Calculated properties

| crystal | symmetry | method | NN Ni–Ag separation [Å] | NN La–Ni separation [Å] |
|---|---|---|---|---|
| La3Ni2Ag4 | C2/m | r2SCAN | 2.64 | 2.99 |